PBEsol+DMFT predicts that FeIr4Ni4 [I4/mmm] (on the lattice of FeCo4Ni4) has a largest persistent d-electron local moment in the paramagnet of 1.401 Bohr magnetons and a maximum instantaneous local moment of a d shell of 2.082 Bohr magnetons.
PBEsol+DMFT gives intermetallic Mn3CoIn4 [P4/mmm] a largest persistent d-electron local moment in the paramagnet of 3.228 Bohr magnetons and a maximum instantaneous local moment of a d shell of 3.433 Bohr magnetons.
PBEsol+DMFT predicts that RuCoCuAl [P4mm] (+4.5% shear strain between [001] and [110]) has a largest persistent d-electron local moment in the paramagnet of 0.490 Bohr magnetons, a maximum instantaneous local moment of a d shell of 1.497 Bohr magnetons and a ratio of the quasiparticle effective mass to the band mass of 1.584.
PBEsol+DMFT predicts that intermetallic MnFe3Co3Pt [P4mm] (-2% (001) biaxial strain) (remark: not the ground state) has a largest persistent d-electron local moment in the paramagnet of 3.123 Bohr magnetons and a maximum instantaneous local moment of a d shell of 3.398 Bohr magnetons.
PBEsol+DMFT predicts that intermetallic Ti5FeZn4 [P4/mmm] has a largest persistent d-electron local moment in the paramagnet of 0.363 Bohr magnetons, a maximum instantaneous local moment of a d shell of 1.758 Bohr magnetons and a ratio of the quasiparticle effective mass to the band mass of 1.342.
PBEsol+DMFT predicts that RhCo2Ni [Pmm2] (+0.75% biaxial strain in the (001) plane) has a largest persistent d-electron local moment in the paramagnet of 0.932 Bohr magnetons, a maximum instantaneous local moment of a d shell of 1.684 Bohr magnetons and a ratio of the quasiparticle effective mass to the band mass of 2.233.
PBEsol+DMFT gives D019 Mn3Ge (+1.5% strain along the [0001] axis, no transverse cell relaxation) a largest persistent d-electron local moment in the paramagnet of 3.179 Bohr magnetons and a maximum instantaneous local moment of a d shell of 3.432 Bohr magnetons.
PBEsol+DMFT predicts that intermetallic OsFeNi4 [Pmmm] has a largest persistent d-electron local moment in the paramagnet of 2.393 Bohr magnetons and a maximum instantaneous local moment of a d shell of 2.671 Bohr magnetons.